amorphous phase of In-Ga-Zn-O with 2:2:1 cation stoichiometry, Ga atom (bonded to 4 O at 1.79 to 1.92 Å), quenched structure 2, no defects | r²SCAN with semicore states (remark: such values missed their lab check; a learned potential made the glass) | quadrupole interaction constant C_Q of the ⁷¹Ga nucleus: -24.4 MHz
gaseous VH(O)Cl2 | ωB97X-D3(BJ) | electric dipole moment: 0.63 D
gaseous MoO2(acac)2, name: bis(acetylacetonato)dioxomolybdenum | r²SCAN-D4//ωB97X-D3(BJ) (remark: not checked against measurements) | IE_v: 8.33 eV | adiabatic ionisation energy: 8.04 eV | vertical EA: 0.88 eV | adiabatic electron affinity (AEA): 1.15 eV | vertical detachment energy of the anion: 1.60 eV
clean CoSi₂(111) with the surface stacking sequence Si/Co/Si, surface Si atom (bonded to 3 Co and 2 Si, and to C of the adsorbate; level with the adsorbate-free surface's top heavy atom; one of 2 alike) beside intact adsorbed thiophene, surface concentration Γ = 0.91 nm⁻² | r²SCAN on r²SCAN+rVV10 geometries | Bader atomic charge q(Si) in the electronic ground state: 0.98 e | Bader charge on core-ionised Si, counting the hole's positive charge: -0.04 e
ZrCl₃(OCH₂CF₃)(g) dissociating to ZrCl₃(g) and OCH₂CF₃(g) | r²SCAN-D4//ωB97X-D3(BJ) (remark: not checked against measurements) | BDE at 0 K: 4.83 eV
reaction CH₃CH₂CH₂CH₃* → CH₃CH₂CH₂CH₂* + H* on Ru/Si-terminated CsCl-type RuSi(110) | RPBE//rev-vdW-DF2 (remark: not checked against measurements) | ΔrE for separately adsorbed species: 0.81 eV
amorphous In-Ga-O with In:Ga = 1:1, Ga atom (bonded to 4 O; 2.74 Å from the defect) at interstitial H (charge +1; as a hydroxyl; nearest metals Ga at 2.5 Å, Ga at 2.7 Å, In at 2.7 Å, In at 2.7 Å and Ga at 2.8 Å) | r2SCAN meta-GGA (remark: not checked against measurements; a learned potential made the glass; without the cell's charged background, about 0.2 eV higher per unit of positive charge; with the core hole its sign may differ) | Ga 1s XPS binding energy shift (initial-state approximation) referenced to the mean of all Ga sites in the defect-free film: 0.24 eV | initial-state Ga 1s core-level shift (CLS) from the same atom's binding energy in the pristine structure: 0.09 eV
dissociative electron ionisation of an isolated BH₂(NCO) molecule into BH₂⁺, neutral NCO and 2 outgoing electrons | B2GP-PLYP-D3(BJ)//ωB97X-D3(BJ) (remark: not checked against measurements) | thermochemical threshold at 0 K: 14.16 eV
CaPd₂P₂ (space group I4/mmm), at the r2SCAN equilibrium geometry | LAK | average Fermi velocity: 7.01 ×10⁵ m/s
amorphous phase of In-Ga-Zn-O with 1:3:2 cation stoichiometry, 10 non-hydroxyl O atoms (those within 4 Å of the defect) at interstitial H (charge -1; as a hydroxyl; nearest metals Ga at 2.4 Å, Zn at 2.7 Å, Ga at 2.9 Å, In at 3.1 Å and In at 3.2 Å) | r2SCAN meta-GGA (remark: not checked against measurements; a learned potential made the glass; metals trap two of the electrons, and in HSE06 such forms are almost never as stable as charge +1; includes a lasting rearrangement of the glass; without the cell's charged background, about 0.2 eV higher per unit of positive charge) | mean O 1s binding energy shift in the initial-state approximation, relative to the same atoms without the defect: -0.15 eV
methylated a-SiO₂ slab modeling SiOCH, bearing 2.8 Si-CH₃ groups and 1.4 OH groups per nm², reaction O-[C3H9Si]* + TiBr4 → O-TiBr3* + [C3H9Si]Br at a full inhibitor layer of (dimethylamino)trimethylsilane (bound by SiMe3(NMe2) + H* → SiC3H9* + C2H7N; 0.7 per nm²), 1.45 nm² surface unit cell, gas-phase pressure of 10 Pa | transition-state theory on HSE06-D3(BJ)//r²SCAN+rVV10 (remark: not checked against measurements; one patch of a glass that a learned potential made; the slab may have a lower form; with estimated vibrations) | log10(net TOF / s⁻¹) at 250 °C, without competing reactions: -11.9 | log10(net TOF / s⁻¹) at 400 °C, without competing reactions: -9.3 | log10(net TOF / s⁻¹) at 550 °C, without competing reactions: -7.5
tetragonal (P42/nmc) phase of ZrO₂ doped with Y on 6.25% of cation sites, with 1.56% of the O sites vacant for charge compensation, coherent with the (111) plane of the polar phase at +2% biaxial strain, in its own most stable orientation, one SQS supercell (Zr₃₀Y₂O₆₃) | r²SCAN+rVV10 (remark: not checked against measurements; the tetragonal cell is distorted, and is tetragonal only on average) | smallest of the three pseudocubic lattice parameters: 5.130 angstrom | intermediate axis length of the pseudocubic unit cell: 5.139 angstrom | longest cell edge in the pseudocubic setting: 5.244 angstrom
reaction cyclo[CH2CH2CH2CHCH]* → cyclo[CH2CH2CHCHCH]* + H* on Si-terminated hexagonal MoSi2(10-11) | RPBE//rev-vdW-DF2 (remark: a much lower path may exist) | activation barrier relative to the adsorbed reactant: 1.62 eV | apparent activation barrier, referenced to the gas-phase reactant: 1.10 eV
the gas-phase ion-pair formation e⁻ + SbMe2(NHMe) → SbMe(NHMe)⁺ + CH3⁻ + e⁻ | PBE0-D3(BJ)//ωB97X-D3(BJ) (remark: not checked against measurements) | thermochemical threshold at 0 K: 9.02 eV
Gd-doped polar orthorhombic HfO₂ (Pca2₁) with Gd on 6.25% of cation sites and charge-compensating vacancies on 1.56% of O sites, (001)-oriented film at 0% biaxial strain, single Hf₃₀Gd₂O₆₃ special quasirandom structure | DFT-LDA (remark: not checked against measurements) | mean static k value at fixed strain: 21.4 | static dielectric constant normal to the film at fixed strain: 22.0 | mean optical dielectric constant: 5.11 | κ along the long axis a (static, fixed strain): 19.0 | ε22^S (static): 23.1 | polar-axis (c) static dielectric constant, strain-clamped: 22.0
Al at the Σ7 (321)/[-111] symmetric tilt GB in bcc Mo, Mo substitutional site, 0.8 Å off the boundary plane, 1 solute/0.93 nm² | r2SCAN meta-GGA (remark: this method missed its lab check) | segregation energy ΔE_seg from a bulk Mo substitutional site (negative if bound): -0.12 eV
F/NH-terminated β-Si₃N₄(0001) (6.0 F/nm², 6.0 NH/nm²), ligand transfer F* + SiCl4 → Cl* + SiFCl3, which hands Cl to a top Si atom (originally bonded to 3 N and 1 F), periodic surface cell, 1.50 nm² in area | ωB97M-V//r²SCAN+rVV10 with a CCSD(T) cluster correction (remark: not checked against measurements) | ΔE_ads before reaction (negative if bound): -0.40 eV | E_rxn, isolated reactants to isolated products: 0.09 eV | reaction energy with products still adsorbed, relative to the separated reactants: -0.36 eV | energy to desorb the gaseous product: 0.44 eV
amorphous InGaZnO4 of low density (5.53 g/cm³), O atom (neighbours In at 2.08 Å (which has 5 O), In at 2.12 Å (5 O), In at 2.33 Å (6 O), In at 2.34 Å (6 O)), defect-free, quenched sample 1, 1 eV broadening, energy scale calibrated to ZnO's measured peak | r²SCAN with half a core hole (remark: such values missed their lab check; a learned potential made the glass) | E_onset (O K-edge, σ = 0.25 Mb): 531.27 eV | intensity-weighted mean energy of the O K-edge absorption (528–548 eV): 538.47 eV | oxygen K-edge absorption peak energy (1st of 3 peaks): 533.2 eV | energy of the 2nd of 3 maxima in the oxygen K-edge X-ray absorption spectrum: 537.8 eV | O K-edge XANES peak position (peak 3 of 3): 540.7 eV
gaseous In(NHMe)3⁻, doublet, anion of: tris(methylamido)indium | ωB97X-D3(BJ) | E_ZPE: 4.303 eV
diamond-structure Ge (Fd-3m) in which Bi replaces 1.56% of the atoms (N_Bi = 6.8×10²⁰ cm⁻³), periodically doped with neutral impurities, r2SCAN cell parameters from before doping, excluding SOC, CB edge read at the L point | r2SCAN meta-GGA (remark: not checked against measurements) | rms electron–defect scattering matrix element of the dopant multiplied by supercell volume Ω, for q = 0.96 Å⁻¹ at 0.02 eV from the conduction band edge: 22 eV Å³
polar orthorhombic (Pca21) Hf0.5Zr0.5O2 with Y on 6.25% of the cation sites and compensating vacancies on 1.56% of the O sites, (001) film at 0% biaxial strain, one quasi-random Hf15Zr15Y2O63 cell, uniform polarization reversal with oxygen crossing the cation planes, through Pbcm | r²SCAN+rVV10 | average anion displacement during polarization switching, measured against the cations: 0.708 angstrom | effective charge of an anion over its travel: -2.02 e
Mo on W's site in amorphous W64B20N16, mean over sites | PBEsol on r²SCAN geometries (remark: not checked against measurements; a learned potential made the glass) | formation energy of the substitutional atom, bulk Mo and W references: -0.22 eV
bare Cu(111), tetrakis(dimethylamido)hafnium adsorbed on a full inhibitor layer of trichloro(propyl)silane (bound by Si(nPr)Cl3 → SiC3H7Cl2* + Cl*; 2.0 per nm²), 1.48 nm² cell | transition-state theory on optB88-vdW//r²SCAN+rVV10 (remark: not checked against measurements; with estimated vibrations) | 150 °C rate constant for desorption as the intact molecule, as log10(k/s⁻¹): 9.4 | 250 °C rate constant for desorption as the intact molecule, as log10(k/s⁻¹): 11.2 | 350 °C rate constant for desorption as the intact molecule, as log10(k/s⁻¹): 12.5
hafnium (Hf) (space group P6₃/mmc), slip by 1/3[1-100] on (0001), biaxially stretched by 2% in the plane | r2SCAN meta-GGA (remark: not checked against measurements; this method probably overstates the magnetism) | unstable stacking energy, atoms relaxed only perpendicular to the fault plane: 536 mJ/m² | normalized displacement at the GSFE curve maximum, with atoms relaxed only normal to the fault plane: 0.67 | theoretical shear strength from the maximum slope of the γ-surface slip path, with relaxation only perpendicular to the slip plane: 7.16 GPa | γ-surface energy at the full slip vector, atoms relaxed only perpendicular to the slip plane: 372 mJ/m²
the gas-phase dissociative electron attachment e⁻ + RuBr(CO)2 → Ru(CO)2 + Br⁻ | PBE0-D3(BJ)//ωB97X-D3(BJ) (remark: not checked against measurements) | thermochemical threshold at 0 K: 0.25 eV
amorphous phase of In-Ga-Zn-O with 2:1:3 cation stoichiometry, O atom (bonded to 2 In and 1 Ga; 1.78 Å from the defect) at interstitial H (charge +1; as a hydroxyl; nearest metals Ga at 2.4 Å, In at 2.6 Å, In at 2.7 Å, In at 2.8 Å and In at 3.1 Å) | LAK on r²SCAN geometries (remark: such values missed their lab check; a learned potential made the glass) | ¹⁷O C_Q: 3.77 MHz
2H-WSe2 (P63/mmc) with P on 6.25% of the Se sites (2.0×10²¹ cm⁻³), bulk layered crystal, periodic array of neutral dopants, at the undoped r2SCAN+rVV10 lattice, no spin-orbit coupling | LAK on r²SCAN+rVV10 geometries (remark: the same calculation in HSE06 missed its lab check) | computed doping-induced band gap change between the host-like band edges: -0.276 eV
tetragonal P42/nmc HfO₂ with Si substituting 6.25% of the cations, coherent with the (111) plane of the polar phase at +1% biaxial strain, in its own most stable orientation, one SQS supercell (Hf₃₀Si₂O₆₄) | DFT-LDA (remark: the same calculation in r2SCAN+rVV10 missed its lab check; the tetragonal cell is distorted, and is tetragonal only on average) | film energy relative to the polar orthorhombic phase (Pca2_1) film: -10.0 meV per formula unit
the Σ17 (410)[001] symmetric tilt grain boundary in fcc Ag | LAK + Landauer transport (remark: the same calculation in r2SCAN missed its lab check) | resistance–area product (RA): 0.120 fΩ m² | R̄: 9.44 % | Landauer conductance per unit cross-sectional area: 0.7887 ×10¹⁵ S/m²
gaseous GaBr3(py)⁻, doublet, anion of: tribromo(pyridine)gallium | ωB97X-D3(BJ) | Ga–Br distance (center to ligand): 2.341 angstrom | distance between Ga and N: 1.903 angstrom | smallest angle subtended at gallium by two bonded bromine atoms: 108 deg | widest Br–Ga–Br angle: 111 deg | smallest Br–Ga–N valence angle: 108 deg | maximum Br-Ga-N angle: 110 deg
silicon-doped HfO₂ in the polar Pca2_1 phase, Si on 6.25% of cation sites, zero external stress, one special quasi-random Hf₃₀Si₂O₆₄ cell, domain-wall-free switching with interchange of the spacer and polar layers | DFT-LDA (remark: the same calculation in r2SCAN+rVV10 missed its lab check; real films switch at far lower fields) | Ec (intrinsic, max. path slope, forward): 13.9 MV/cm | intrinsic coercive field for backward switching, from the steepest slope of the energy path: 13.8 MV/cm
gaseous ZnMe(OPh), name: methyl(phenoxo)zinc | binary-encounter-Bethe (BEB) theory on Hartree-Fock orbitals with an ωB97M-V threshold (remark: not checked against measurements) | kiz (Maxwellian, Te = 2 eV): 8.3e-16 m³/s | kiz (Maxwellian, Te = 3 eV): 5.1e-15 m³/s | kiz (Maxwellian, Te = 5 eV): 2.8e-14 m³/s | kiz (Maxwellian, Te = 10 eV): 1.3e-13 m³/s